First-principles data

In4SbSe3 (space group I4/mmm, no. 139); r2SCAN+rVV10; mean Bader basin volume V_Bader of In 21.0 Å3; mean Bader basin volume V_Bader of Sb 31.5 Å3; mean Bader basin volume V_Bader of Se 29.2 Å3